First-principles data

When the (11-20) SrPtZn surface (P-6m2, no. 187) (6.5 Å film) is calculated with optB88-vdW, the density of states within about 0.2 eV of the Fermi level is 0.390 states/eV per atom.